Computed values

We ran DFT (r2SCAN) on tetragonal Mg$_2$CdZnO$_4$ (space group I$\bar{4}$2m) and found that its electronic permittivity is 3.69, its ionic permittivity is 3.69, its refractive index is 1.92, its birefringence is 0.026, its reflectance below the gap is 0.099 and its electronic polarisability is 11.5 Å³ per formula unit. When trigonal W$_2$MoSe$_4$S$_2$ (space group P3m1) is calculated with hybrid DFT (HSE06), the electronic permittivity is 10.9, the refractive index is 3.30, the birefringence is 1.439, the reflectance below the gap is 0.286 and the electronic polarisability is 33.6 Å³ per formula unit. We ran hybrid DFT (HSE06) on orthorhombic K$_2$AlF$_5$·H$_2$O (space group Cmcm) and found that its electronic permittivity is 1.92, its refractive index is 1.39, its birefringence is 0.013, its reflectance below the gap is 0.026 and its electronic polarisability is 7.61 Å³ per formula unit. When cubic NbVF$_6$ (space group Fm$\bar{3}$m) is calculated with hybrid DFT (HSE06), the electronic permittivity is 2.69, the refractive index is 1.64, the birefringence is 0.000, the reflectance below the gap is 0.059 and the electronic polarisability is 11.3 Å³ per formula unit. We ran hybrid DFT (HSE06) on orthorhombic In$_2$Ga$_3$P$_3$S$_3$ (space group Pmm2) and found that its electronic permittivity is 6.89, its refractive index is 2.63, its birefringence is 0.035, its reflectance below the gap is 0.201 and its electronic polarisability is 40.4 Å³ per formula unit. We ran DFT (r2SCAN) on monoclinic Li$_{10}$PbSi$_2$O$_{10}$ (space group C2/m) and found that its electronic permittivity is 3.05, its ionic permittivity is 8.34, its refractive index is 1.75, its birefringence is 0.058, its reflectance below the gap is 0.074 and its electronic polarisability is 21.9 Å³ per formula unit. When cubic SiN$_2$ (space group Pa$\bar{3}$) is calculated with hybrid DFT (HSE06), the electronic permittivity is 5.13, the refractive index is 2.26, the birefringence is 0.000, the reflectance below the gap is 0.150 and the electronic polarisability is 3.03 Å³ per formula unit. When monoclinic Mg$_3$WO$_6$ (space group P2$_1$/c) is calculated with hybrid DFT (HSE06), the electronic permittivity is 3.91, the refractive index is 1.98, the birefringence is 0.044, the reflectance below the gap is 0.108 and the electronic polarisability is 12.0 Å³ per formula unit.